Calculated properties

DD-RSH-CAM run on AgNCO (R-3, No. 148), substitutional Co impurity at the Ag site (Co(Ag)), 16.7% Co doping finished: computed widest DOS gap near the Fermi level E_F = 3.320 eV, computed occupied-unoccupied gap = 3.320 eV, net magnetic moment of the simulation cell (spin only) = 2 μ_B, largest atomic spin magnetic moment = 2.230 μ_B
DFT-HSE06 run on Mg2CaSrLi2Si2N6 (C2, No. 5) finished: electron band mass = 0.39 m_e
SevenNet-0 (machine-learned potential) run on Rh5Cr2V (I4/mmm, No. 139) finished: volume per atom = 13.7 Å^3/atom
HISS run on IrB, (11-20) film, about 14 Å thick, with Rh for the outermost Ir finished: work function Φ = 5.17 eV